Formula & Symmetry & System & Functional & Remark & Result \\
\hline
ZrRe4N8 & P6_3/mmc & - & r2SCAN & - & formation energy -0.45 eV per atom \\
K3Sr5Ge4Ta4O24 & P4/mmm & - & r2SCAN & - & shear modulus 127 GPa; Young's modulus 310 GPa \\
BaZnS2 & P3121 & - & HSE06 & - & calculated band gap 3.86 eV \\
zincblende ZnO (110) & - & slab: large & the study of adsorption in HSE06 (starting from r2SCAN's structures) & at this coverage & adsorption energy of H by HSE06 0.47 eV \\
AgMg3GaTe5 & P21 & - & r2SCAN+rVV10 & - & bulk modulus 42 GPa \\
Sr2NdBiO6 & P2_1/c & - & r2SCAN & - & bulk modulus 123 GPa \\
ScI4 (001) & P-1 & - & HSE06, as a correction to r2SCAN+rVV10 & - & ionisation energy by HSE06 at the most stable face 6.80 eV; electron affinity by HSE06 4.65 eV \\
Pt2SnO6 & P-31m & - & r2SCAN+rVV10 & - & bulk modulus 85 GPa \\
KAsF6 & R-3 & - & G0W0@r2SCAN (with r2SCAN's spin-orbit coupling added) & - & calculated least direct gap by G0W0 with spin-orbit coupling 11.08 eV; calculated excess of the least direct gap over the band gap by G0W0 with spin-orbit coupling 0.00 eV \\
Ca3SbBO3 & P63/mmc & - & HSE06 & - & calculated band gap 2.89 eV \\
CuMg8Zn6AlSe16 & I-42m & lithium atom occupying a magnesium lattice site & r2SCAN, against HSE06's band edges & - & defect's acceptor level, above the valence-band top 0.67 eV; defect's deepest level, from the nearer band edge 0.67 eV; peak energy of the acceptor's emission 1.35 eV; defect's classical barrier to capture 2.13 eV \\
Ca3Au4Ga7 & Immm & - & r2SCAN & - & formation energy -0.54 eV per atom \\
Na3Be2ZnP3 & P-62m & - & HSE06 & - & calculated least direct gap 1.37 eV \\
Cs8(NO2)(N3)7 (111) & Pmm2 & - & r2SCAN & - & surface energy 0.21 J/m² \\
SrPb5Be24Hf6O42 & P31m & - & r2SCAN & - & density 6.98 g/cm³; cohesive energy 6.32 eV/atom \\
Sr2CrWO6 & C2/m & - & HSE06 & the magnetic order is undecided & largest atomic moment 2.34 μB; magnetisation 0.19 T; lead of parallel spins over the best other order 104 meV per magnetic atom \\
NaPbLaIr6B7N7Te12 & P3 & - & HSE06 & without spin-orbit coupling & calculated band gap 0.39 eV \\
KBa7Bi3Te3 (02-21) & R3 & - & r2SCAN+rVV10 & - & surface energy 0.57 J/m² \\
CsHf6Si10Te2 & P-4m2 & - & r2SCAN+rVV10 & - & volume 19.1 Å³ per atom \\
Rh2SnSb2 & P63/mmc & - & r2SCAN+rVV10 & - & density 9.19 g/cm³; energy above competing phases 140 meV/atom; cohesive energy 4.53 eV/atom; states at Fermi level 0.37 per eV per atom \\
Na2Sc2SnS6 & C2/m & - & the study of doping limits (r2SCAN, against HSE06's band edges) & - & p-type doping limit above the valence-band top 1.15 eV; n-type doping limit below the conduction-band bottom 0.42 eV; lower doping limit 0.42 eV \\
YZrOs4 & P63mc & (11-20) surface & r2SCAN & - & surface energy 2.49 J/m² \\
AgTa3V2O13 & P1 & - & r2SCAN+rVV10 & - & formation energy -2.68 eV per atom \\
MgIr2Be2 & P4/mbm & - & r2SCAN & - & shear modulus 108 GPa; Young's modulus 274 GPa \\